r2SCAN+rVV10 gives an O atom (bonded to 2 Si of the surface) of adsorbed atomic O on amorphous Si3N4 with 4.3 F and 4.3 NH per nm² (coverage 0.86 per nm²) (remark: one small patch, and a learned potential made the glass; the surface is metastable, as it has a lower form; a bond of the surface opens) a distance from O to the nearest surface Si atom of 1.60 angstrom, a longest O–Si(surf) bond length of 1.61 angstrom and a vertical distance above the highest heavy atom of the adsorbate-free surface of -3.0 angstrom.